Simulation summary

* NH₂OH + Si(OH)(OSiH₃)₃ → Si(OH)(ONH₂)(OSiH₃)₂ + SiH₃(OH) (in water), undissociated molecules at 1 mol/L in pure water, no explicit solvent: LC-ωPBE-D3(BJ)/SMD//B3LYP-D4 (remark: checked against only a few measurements) Gibbs energy of reaction at 25 °C 20.9 kJ/mol
* the aqueous reaction H2O + Ge(OH)3(OGeH3) → GeH3(OH) + Ge(OH)4, undissociated molecules at 1 mol/L in pure water, no explicit solvent: ωB97M-V/C-PCM//B3LYP-D4 (remark: checked against only a few measurements) Gibbs energy of reaction at 25 °C 0.5 kJ/mol
* HF + SiH(OH)(SiH₃)(SnH₃) → SiF(OH)(SiH₃)(SnH₃) + H₂ (in water), undissociated molecules at 1 mol/L in pure water, no explicit solvent: PBE0-D3(BJ)/SMD//B3LYP-D4 (remark: checked against only a few measurements; the continuum hydrates HF too weakly) Gibbs energy of reaction at 25 °C -96.8 kJ/mol
* conversion of HCl + Ta(O)(OH)₂(NHTa(O)(OH)₂) to Ta(O)(OH)₂(NH₂) + Ta(O)Cl(OH)₂ in water, undissociated molecules at 1 mol/L in pure water, no explicit solvent: DLPNO-CCSD(T)/CBS//B3LYP-D4 plus ωB97M-V/SMD solvation (remark: checked against only a few measurements) Gibbs energy of reaction at 25 °C -71.9 kJ/mol
* the aqueous reaction Si(OH)2(NH2)(N(SiH3)2) + H3PO4 → Si(OH)2(NH2)(OP(O)(OH)2) + SiH3(NHSiH3), undissociated molecules at 1 mol/L in pure water, no explicit solvent: DLPNO-CCSD(T)/CBS//B3LYP-D4 plus ωB97M-V/SMD solvation (remark: checked against only a few measurements) Gibbs energy of reaction at 25 °C -46.3 kJ/mol
* SiH(OH)(NH₂)(SiH₃) + H₂O → Si(OH)₂(NH₂)(SiH₃) + H₂ (in water), undissociated molecules at 1 mol/L in pure water, no explicit solvent: ωB97M-V/C-PCM//B3LYP-D4 (remark: checked against only a few measurements) Gibbs energy of reaction at 25 °C -93.8 kJ/mol
* HF + SiF(NH₂)₂(NHSiH₃) → SiH₃(NH₂) + SiF₂(NH₂)₂ (in water), undissociated molecules at 1 mol/L in pure water, no explicit solvent: LC-ωPBE-D3(BJ)/SMD//B3LYP-D4 (remark: checked against only a few measurements; the continuum hydrates HF too weakly) Gibbs energy of reaction at 25 °C -72.2 kJ/mol
* Si(NH₂)₃(NHBH₂) + HF → BH₂(NH₂) + SiF(NH₂)₃ (in water), undissociated molecules at 1 mol/L in pure water, no explicit solvent: DLPNO-CCSD(T)/CBS//B3LYP-D4 plus ωB97M-V/SMD solvation (remark: ωB97M-V favors borates' fluorination far too much, to judge by measurements; the continuum hydrates HF too weakly) Gibbs energy of reaction at 25 °C -100.2 kJ/mol
* H₂O₂ + GeH(GeH₃)₃ → H₂O + Ge(OH)(GeH₃)₃ (in water), undissociated molecules at 1 mol/L in pure water, no explicit solvent: DLPNO-CCSD(T)/CBS//B3LYP-D4 plus ωB97M-V/SMD solvation (remark: checked against only a few measurements) Gibbs energy of reaction at 25 °C -357.7 kJ/mol
* aqueous reaction HOOCCOOH + Hf(OH)3(OHf(OH)3) → Hf(OH)3(OC(O)(C(O)(OH))) + Hf(OH)4, undissociated molecules at 1 mol/L in pure water, no explicit solvent: DLPNO-CCSD(T)/CBS//B3LYP-D4 plus ωB97M-V/SMD solvation (remark: checked against only a few measurements) Gibbs energy of reaction at 25 °C 4.8 kJ/mol
* the aqueous reaction H2O + SiH3(GeH3) → SiH2(OH)(GeH3) + H2, undissociated molecules at 1 mol/L in pure water, no explicit solvent: ωB97M-V/SMD//B3LYP-D4 (remark: checked against only a few measurements) Gibbs energy of reaction at 25 °C -49.7 kJ/mol, electronic energy of reaction -37.5 kJ/mol
* the aqueous reaction H2O + Si(OH)3(OSi(OH)3) → Si(OH)4 + Si(OH)4, undissociated molecules at 1 mol/L in pure water, no explicit solvent: LC-ωPBE-D3(BJ)/SMD//B3LYP-D4 (remark: checked against only a few measurements) Gibbs energy of reaction at 25 °C 1.8 kJ/mol
* conversion of H₂O + Si(OH)₃(OAs(OH)₂) to As(OH)₃ + Si(OH)₄ in water, undissociated molecules at 1 mol/L in pure water, no explicit solvent: r2SCAN-D4/SMD//B3LYP-D4 (remark: checked against only a few measurements) Gibbs energy of reaction at 25 °C -9.6 kJ/mol
* H₂O₂ + In(OH)₂(SbH₂)(H₂O) → H₂O + In(OH)₂(OSbH₂)(H₂O) (in water), undissociated molecules at 1 mol/L in pure water, no explicit solvent: r2SCAN-D4/SMD//B3LYP-D4 (remark: checked against only a few measurements) Gibbs energy of reaction at 25 °C -276.7 kJ/mol
* Si(NH₂)(OSiH₃)₃ + H₃PO₄ → Si(NH₂)(OSiH₃)₂(OP(O)(OH)₂) + SiH₃(OH) in water, undissociated molecules at 1 mol/L in pure water, no explicit solvent: ωB97M-V/C-PCM//B3LYP-D4 (remark: checked against only a few measurements) Gibbs energy of reaction at 25 °C 8.7 kJ/mol
* conversion of HBr + Sn(OH)₃(OSn(OH)₃) to SnBr(OH)₃ + Sn(OH)₄ in water, undissociated molecules at 1 mol/L in pure water, no explicit solvent: r2SCAN-D4/SMD//B3LYP-D4 (remark: checked against only a few measurements) Gibbs energy of reaction at 25 °C -78.8 kJ/mol
* HCl + SiF₃(OSiH₃) → SiF₃Cl + SiH₃(OH) (in water), undissociated molecules at 1 mol/L in pure water, no explicit solvent: LC-ωPBE-D3(BJ)/SMD//B3LYP-D4 (remark: checked against only a few measurements) Gibbs energy of reaction at 25 °C 34.2 kJ/mol
* Si(OH)₂(OSiH₃)(CH₂CH₂CH₃) + HF → SiF(OH)₂(CH₂CH₂CH₃) + SiH₃(OH) (in water), undissociated molecules at 1 mol/L in pure water, no explicit solvent: LC-ωPBE-D3(BJ)/SMD//B3LYP-D4 (remark: checked against only a few measurements; the continuum hydrates HF too weakly) Gibbs energy of reaction at 25 °C -29.3 kJ/mol
* reaction H₂O + Sn(OH)₃(OSn(OH)₃) → 2 Sn(OH)₄ in aqueous solution, undissociated molecules at 1 mol/L in pure water, no explicit solvent: ωB97M-V/C-PCM//B3LYP-D4 (remark: checked against only a few measurements) Gibbs energy of reaction at 25 °C -9.2 kJ/mol
* reaction in water from reactants H₃PO₄ and Si(OH)₃(NHSiF₃) to products SiF₃(NH₂) and Si(OH)₃(OP(O)(OH)₂), undissociated molecules at 1 mol/L in pure water, no explicit solvent: LC-ωPBE-D3(BJ)/SMD//B3LYP-D4 (remark: checked against only a few measurements) Gibbs energy of reaction at 25 °C -36.6 kJ/mol
* HF + GeF(GeH₃)₃ → GeF₂(GeH₃)₂ + GeH₄ (in water), undissociated molecules at 1 mol/L in pure water, no explicit solvent: ωB97M-V/SMD//B3LYP-D4 (remark: checked against only a few measurements; the continuum hydrates HF too weakly) Gibbs energy of reaction at 25 °C -41.6 kJ/mol, electronic energy of reaction -31.0 kJ/mol
* conversion of HF + Si(NH₂)₃(NHSi(NH₂)₃) to SiF(NH₂)₃ + Si(NH₂)₄ in water, undissociated molecules at 1 mol/L in pure water, no explicit solvent: ωB97M-V/SMD//B3LYP-D4 (remark: checked against only a few measurements; the continuum hydrates HF too weakly) Gibbs energy of reaction at 25 °C -89.8 kJ/mol, electronic energy of reaction -75.9 kJ/mol
* conversion of H₂O + Si(OH)₃(OBF(OH)) to BF(OH)₂ + Si(OH)₄ in water, undissociated molecules at 1 mol/L in pure water, no explicit solvent: ωB97M-V/SMD//B3LYP-D4 (remark: checked against only a few measurements) Gibbs energy of reaction at 25 °C -10.8 kJ/mol, electronic energy of reaction 4.3 kJ/mol
* reaction in water from reactants H₃PO₄ and GeF(OH)₃ to products HF and P(O)(OH)₂(OGe(OH)₃), undissociated molecules at 1 mol/L in pure water, no explicit solvent: ωB97M-V/C-PCM//B3LYP-D4 (remark: checked against only a few measurements) Gibbs energy of reaction at 25 °C 26.6 kJ/mol